mBEEF gives N substituting for O (NO) (site 2 of 4) in monoclinic LiBaPO₄ (1 in every 24 substituted) (remark: doubtful: it includes the strain energy of another functional's geometry) a substitution energy of 5.37 eV.
r²SCAN predicts that Ag substituting for Ru (AgRu) in monoclinic HfRuCo₂B [P2/m, monoclinic] (1 in every 6 substituted) has a substitution energy of 2.87 eV.
r²SCAN gives Bi substituting for Ge (BiGe) (site 2 of 2) in monoclinic ordered Sn₀.₂₅Ge₀.₇₅O₂ [C2, monoclinic] (1 in every 6 substituted) a substitution energy of 3.54 eV.
r²SCAN predicts that Au substituting for Pt (AuPt) (4-fold site) in tetragonal Ca₂Pt₃PdAl₄ [P4̄m2, tetragonal] (1 in every 12 substituted) has a substitution energy of 1.11 eV.